DFT results

* additional lanthanum atom in the amorphous AlN matrix, charge state q = +2, electron chemical potential at midgap, average over the cells' most stable sites: r2SCAN (remark: not checked against measurements; a learned potential made the glass; charge or spin leaves the guest in some cells; the glass settled further in some cells) solution energy with respect to elemental bulk La 0.09 eV, solution energy referenced to the isolated La atom -3.84 eV